At the DFT (r2SCAN) level, Ba3In2O6 in I4/mmm, #139 shows a r2SCAN electronic dielectric constant of 4.24.